Within r2SCAN+rVV10 on rescaled rev-vdW-DF2 geometries, a single S-for-Ta substitution in the uppermost atomic plane of Ta(110) (S moves off-site on relaxation) (remark: the same calculation in rev-vdW-DF2 missed its lab check on pure metals) is found to have a substitution energy (S taken from gaseous H2S minus H2, Ta returned to solid Ta) of -2.21 eV and a segregation energy (from the like site 4.6 Å deep, negative if this site is favored) of -2.40 eV.
Within rev-vdW-DF2, F substituting for one Mo atom 4.0 Å beneath the stepped Mo(321) surface (F moves off-site on relaxation) (remark: this method missed its lab check on pure metals) is found to have a substitution energy (F taken from gaseous HF minus ½ H2, Mo returned to solid Mo) of 3.66 eV.
Pt substituting for one Ti atom 1.3 Å beneath the Si-terminated (021) surface of C49-TiSi2 (axes a < c < b, Pt relaxes off the site) was studied in rev-vdW-DF2 (remark: this method missed its lab check on pure metals; the real surface would probably be partly covered by its own adatoms), where its substitution energy (Pt taken from solid Pt, Ti returned to solid Ti) equals 1.19 eV and its segregation energy (from the like site 4.5 Å deep, negative if this site is favored) equals -1.21 eV.
a single Cu-for-Rh substitution in the uppermost atomic plane of Rh(100) was studied in BEEF-vdW on rescaled rev-vdW-DF2 geometries (remark: the same calculation in rev-vdW-DF2 missed its lab check on pure metals), where its substitution energy (Cu taken from solid Cu, Rh returned to solid Rh) equals -0.16 eV and its segregation energy (from the like site 3.7 Å deep, negative if this site is favored) equals -0.52 eV.
Ag in place of one Ru atom 2.1 Å below the Ru(0001) surface was studied in rev-vdW-DF2 (remark: this method missed its lab check on pure metals), where its substitution energy (Ag taken from solid Ag, Ru returned to solid Ru) equals 1.96 eV and its segregation energy (from the like site 4.2 Å deep, negative if this site is favored) equals 0.28 eV.
Within rev-vdW-DF2, F in place of one Al atom 2.3 Å below the Al-terminated θ-CuAl2(001) surface (F relaxes off the site) (remark: this method missed its lab check on pure metals) is found to have a substitution energy (F taken from gaseous HF minus ½ H2, Al returned to solid Al) of 0.15 eV and a segregation energy (from the like site 4.7 Å deep, negative if this site is favored) of -0.09 eV.
Within r2SCAN+rVV10 on rescaled rev-vdW-DF2 geometries, Ge in place of one Si atom 2.7 Å below the Si-terminated hexagonal MoSi2(10-11) surface (remark: the same calculation in rev-vdW-DF2 missed its lab check on pure metals) is found to have a substitution energy (Ge taken from solid Ge, Si returned to solid Si) of 0.64 eV and a segregation energy (from the like site 4.5 Å deep, negative if this site is favored) of -0.02 eV.
Within rev-vdW-DF2, the Ir(100) slab with a single Ga-for-Ir substitution at 1.8 Å depth (remark: this method missed its lab check on pure metals; the real surface reconstructs, unlike this one) is found to have a substitution energy (Ga taken from gaseous GaH3 minus 3/2 H2, Ir returned to solid Ir) of -1.75 eV and a segregation energy (from the like site 3.8 Å deep, negative if this site is favored) of -0.07 eV.